Computed values

Q: What does PET-MAD-S 1.6 (machine-learned potential) give for GaAlB3N5 [R3m, no. 160]?
A: The lowest optical phonon at the zone centre (negative if imaginary) is 129.1 cm⁻¹, the mean lattice thermal conductivity at 300 K is 50.57 W/(m K), the lattice thermal conductivity across the c axis at 300 K is 64.04 W/(m K) and the mean lattice thermal conductivity at 300 K with a single isotope of each element is 53.85 W/(m K).

Q: What does r2SCAN+D3(BJ)-ATM give for TaGe [P-6m2, no. 187]?
A: The density of states within about 0.2 eV of the Fermi level is 0.403 states/eV per atom, the mean Fermi velocity is 6.713 10⁵ m/s, the Drude plasma energy (mean over directions) is 5.799 eV, the Drude plasma energy (in the basal plane) is 5.775 eV, the Drude plasma energy (along c) is 5.847 eV and the resistivity times mean free path, ρλ (mean over directions) is 12.08 10⁻¹⁶ Ω m².

In the lab, AgAlO2 (β, cristobalite type) shows a band gap of 2.83 eV.
Task: estimate the HSE06 result for AgAlO2 [P63/mmc].
Answer: calculated band gap 2.89 eV

Q: What does PBEsol give for AlGaAsSb [Cc, no. 9]?
A: The hole mass (harmonic mean over directions) is 0.130 m_e, the shear modulus (Hill average) is 34.96 GPa, the Young's modulus (Hill average) is 88.03 GPa, the highest zone-centre vibration of the computed cell is 342.1 cm⁻¹, the energy of mixing from Al2AsSb and Ga2AsSb in the I-42d structure is 3.955 meV/atom and the Poisson's ratio (Hill average) is 0.259.